| crystal | symmetry | system | functional | remark | result | experimental value |
|---|---|---|---|---|---|---|
| WC | Fm-3m | - | LDA | - | E$_{form}$ 0.19 eV atom⁻¹ | WC (hexagonal, P-6m2): formation enthalpy = -38.1 kJ/mol (298 K, error above 10%) |
| Y$_{2}$PF$_{3}$ | Cmmm, no. 65 | - | rVV10 | - | E$_{form}$ -3.03 eV atom⁻¹ | - |
| lead zirconium titanium oxide (Pb$_{2}$ZrTiO$_{6}$) | Pmm2, no. 25 | (010) in-plane biaxial strain of -2.4% | r2SCAN+rVV10 | doubtful | directionally averaged hole effective mass (harmonic mean) 0.535 m₀ | - |
| L10 NiFe | P4/mmm | - | PBE | - | E$_{form}$ -0.07 eV atom⁻¹ | - |
| yttrium indium nitride (YInN$_{2}$) | P4/mmm, no. 123 | - | PBEsol | - | softest optical mode frequency at q = 0 (negative if unstable) 116.4 cm-1 | - |
| Ca$_{4}$SbAs | I4mm, no. 107 | - | r²SCAN | - | volume per atom 29.6 Å^3/atom | - |
| scandium bismuth oxide (ScBiO$_{4}$) | I$\bar{4}$, no. 82 | - | SevenNet-l3i5+D3(BJ) (machine-learned potential) | without LO-TO splitting | highest Γ-point phonon frequency 765 cm-1 | - |
| double perovskite WCoSr$_{2}$O$_{6}$ | I4/m, no. 87 | - | LDA | - | magnetic moment 0.10 μB/atom | - |